Within r²SCAN, a substitutional Al impurity at the Sn site (Al_Sn) in vacancy-ordered double perovskite rubidium hexachlorostannate(IV) (Fm-3m, no. 225) (1 in 4) is found to have a net spin moment of the cell of 1 μB and a largest spin moment on one atom of 0.108 μB.

Sn substituting for Ta in Ba2YTaO6 (Fm-3m) (1 in 4) was studied in WC (remark: doubtful), where its net spin moment of the cell equals 0.282 μB and its largest spin moment on one atom equals 0.025 μB.

Within WC, a neutral Nb vacancy in NbPO5 (P4/nmm) (28-atom cell) is found to have a net spin moment of the cell of 5 μB and a largest spin moment on one atom of 1.004 μB.

A substitutional P impurity at the O site (P_O) (next to 1 Ti) in monoclinic ordered Hf0.5Ti0.5O2 (P21/m, no. 11) (1 in 32) was studied in revPBE, where its net spin moment of the cell equals 1 μB and its largest spin moment on one atom equals 0.174 μB.

Within rev-vdW-DF2, a substitutional Se impurity at the Cl site (Se_Cl) (next to 2 Zn) in tetragonal ordered Mg0.5Zn0.5Cl2 (P-4m2, no. 115) (12.5% Se) is found to have a net spin moment of the cell of 1 μB and a largest spin moment on one atom of 0.514 μB.

C substituting for N in ScInN2 (R-3m) (1 in 14) was studied in mBJ, where its net spin moment of the cell equals 1 μB and its largest spin moment on one atom equals 0.321 μB.

Within r²SCAN, a neutral Al monovacancy (V_Al) in hexagonal InAlO3 (P63/mmc, no. 194) (30-atom cell) is found to have a net spin moment of the cell of 3 μB and a largest spin moment on one atom of 0.551 μB.

Within GGA-PBEsol, a substitutional Co impurity at the Ni site (Co_Ni) in cubic NiCu2 (Fm-3m, no. 225) (1 in 8) (remark: doubtful) is found to have a net spin moment of the cell of 0.957 μB and a largest spin moment on one atom of 1.256 μB.

A neutral Al vacancy (site 2 of 2) in InAl2P3 (P3m1) (24-atom cell) was studied in GGA-PBE (remark: doubtful: the moment doesn't fit the electron count, so bands are partly filled on this k-mesh), where its net spin moment of the cell equals 1.111 μB and its largest spin moment on one atom equals 0.159 μB.

A substitutional Sn impurity at the Ti site (Sn_Ti) in rhombohedral TiAlO3 (R-3, no. 148) (1 in 8) was studied in HSE03, where its net spin moment of the cell equals 8 μB and its largest spin moment on one atom equals 0.893 μB.

Within r²SCAN, a neutral N vacancy (site 2 of 8) in In4Ga3AlN8 (Cm) (32-atom cell) (remark: doubtful: the moment doesn't fit the electron count, so bands are partly filled on this k-mesh) is found to have a net spin moment of the cell of 0.834 μB and a largest spin moment on one atom of 0.080 μB.

Within r2SCAN+D3(BJ), trigonal In2Ga9GeAs12 (P3m1, no. 156) (middle pair) (remark: doubtful) is found to have a net spin moment of the cell of 0.213 μB and a largest spin moment on one atom of 0.018 μB.

A substitutional vanadium impurity at the Hf site in scheelite-type hafnium germanate (1 in 4) was studied in GGA-PBE, where its net spin moment of the cell equals 1.001 μB and its largest spin moment on one atom equals 1.014 μB.

Within GGA-PBEsol, neutral H at an interstitial site (H_i) in hexagonal ordered Sn1.5Ge1.5N4 (P-6, no. 174) (28-atom cell) is found to have a net spin moment of the cell of 1 μB and a largest spin moment on one atom of 0.856 μB.

Within PBE+D3(BJ), a substitutional vanadium impurity at the Mo site (next to 2 S and 4 Se) in monoclinic MoSSe (Cm, no. 8) (1 in 8) (remark: doubtful) is found to have a net spin moment of the cell of 0.100 μB and a largest spin moment on one atom of 0.034 μB.

Within r²SCAN, a neutral Se vacancy in CaSeO4 (I41/a) (24-atom cell) is found to have a net spin moment of the cell of 2 μB and a largest spin moment on one atom of 0.371 μB.

Within PBE+D3, a substitutional Ge impurity at the Ga site (Ge_Ga) in rhombohedral GaAlO3 (R3c, no. 161) (1 in 8) is found to have a net spin moment of the cell of 0.926 μB and a largest spin moment on one atom of 0.234 μB.

Within PBE+D3, a neutral S antisite on the Sb site (S_Sb) (3-fold site) in orthorhombic Sb2SSeI2 (Pmn21, no. 31) (24-atom cell) (remark: doubtful) is found to have a net spin moment of the cell of 1 μB.

A neutral Zn monovacancy (V_Zn) (site 1 of 3) in monoclinic ordered Mg0.25Zn0.75O (Cm, no. 8) (under -2.4% of biaxial strain in the (11-20) plane, 32-atom cell) was studied in GGA-PBEsol (remark: doubtful: the moment doesn't fit the electron count, so bands are partly filled on this k-mesh), where its net spin moment of the cell equals 1.873 μB and its largest spin moment on one atom equals 0.286 μB.

A substitutional Cu impurity at the Zn site (Cu_Zn) in cubic Cs2MgZnF6 (Fm-3m, no. 225) (1 in 4) was studied in r²SCAN, where its net spin moment of the cell equals 1 μB and its largest spin moment on one atom equals 0.781 μB.

A substitutional N impurity at the O site (N_O) (1-fold site) in alpha-cobaltous sulfate (1 in 24) was studied in GGA-PBE, where its net spin moment of the cell equals 19 μB and its largest spin moment on one atom equals 2.560 μB.

Within PBE0, a neutral Cd monovacancy (V_Cd) (site 3 of 4) in monoclinic Cd4SSe2Te (Pm, no. 6) (32-atom cell) (remark: doubtful) is found to have a net spin moment of the cell of 0.005 μB.

Neutral Cu at an interstitial site (Cu_i) in antifluorite dipotassium monoxide (48-atom cell) was studied in GGA-PBE, where its net spin moment of the cell equals 1 μB and its largest spin moment on one atom equals 0.391 μB.

A substitutional In impurity at the Si site (In_Si) in 3C-carborundum (F-43m, no. 216) (1 in 16) was studied in r²SCAN (remark: doubtful), where its net spin moment of the cell equals 0.341 μB and its largest spin moment on one atom equals 0.028 μB.

A substitutional Si impurity at the P site (Si_P) in tetragonal lithium zinc thiophosphate (I-4, no. 82) (1 in 5) was studied in GGA-PBEsol (remark: doubtful), where its net spin moment of the cell equals 0.163 μB and its largest spin moment on one atom equals 0.014 μB.

Br substituting for Se in Ga2SeS (P-6m2) (1 in 8) was studied in DFT-LDA (remark: doubtful: the moment doesn't fit the electron count, so bands are partly filled on this k-mesh), where its net spin moment of the cell equals 0.546 μB and its largest spin moment on one atom equals 0.035 μB.

Hg substituting for In (next to 3 As and 1 P) in In2Ga2PAs3 (R3m) (1 in 8) was studied in r2SCAN+D3(BJ) (remark: doubtful: the moment doesn't fit the electron count, so bands are partly filled on this k-mesh), where its net spin moment of the cell equals 0.556 μB and its largest spin moment on one atom equals 0.067 μB.

Within optB88-vdW, a neutral Y monovacancy (V_Y) in rhombohedral YSc2InN4 (R3m, no. 160) (32-atom cell) (remark: doubtful) is found to have a net spin moment of the cell of 0.464 μB and a largest spin moment on one atom of 0.181 μB.

Within HSE, a substitutional Sb impurity at the Te site (Sb_Te) (site 1 of 2) in trigonal ordered AlTe0.5Se0.5 (P3m1, no. 156) (1 in 8) (remark: doubtful) is found to have a net spin moment of the cell of 0.499 μB and a largest spin moment on one atom of 0.131 μB.

Within r²SCAN, H substituting for O in MnO2 (P42nm) (1 in 24) is found to have a net spin moment of the cell of 1 μB and a largest spin moment on one atom of 2.895 μB.

Within DFT-LDA, a neutral Br-on-P antisite in TiPBr (P3m1) (27-atom cell) (remark: doubtful) is found to have a net spin moment of the cell of 0.441 μB and a largest spin moment on one atom of 0.088 μB.

Within GGA-PBE, a neutral Cd monovacancy (V_Cd) in orthorhombic ordered Cd0.5Zn0.5Se (Pmc21, no. 26) (32-atom cell) (remark: doubtful: the moment doesn't fit the electron count, so bands are partly filled on this k-mesh) is found to have a net spin moment of the cell of 1.245 μB and a largest spin moment on one atom of 0.134 μB.